BeSe₈Zn₇ [F4̄3m] was studied in the study of doping limits (r²SCAN+rVV10, against HSE06's band edges), where its p-type doping limit relative to the valence band maximum equals -0.51 eV, its E_C − E_F at the n-type doping limit equals 0.35 eV and its higher of the two doping limits, each measured into the gap from its band edge equals 0.35 eV.

Within the study of doping limits (r²SCAN, against HSE06's band edges), GaInSb₂ [Pna2₁] is found to have a p-type doping limit relative to the valence band maximum of -0.80 eV and an E_C − E_F at the n-type doping limit of -0.53 eV.

In₂O₄Pt [P2₁/c] was studied in the study of doping limits (r²SCAN+rVV10, against HSE06's band edges), where its p-type doping limit relative to the valence band maximum equals 0.30 eV and its E_C − E_F at the n-type doping limit equals 0.17 eV.

Within the study of doping limits (r²SCAN+rVV10, against HSE06's band edges), K₂MgSe₂ [Ibam] is found to have a p-type doping limit relative to the valence band maximum of 0.11 eV, an E_C − E_F at the n-type doping limit of -0.14 eV and a higher of the two doping limits, each measured into the gap from its band edge of 0.11 eV.